DFT results

According to DFT (LDA), MnCo2Ni [I-4m2] has a magnetization M of 0.8 μB/atom.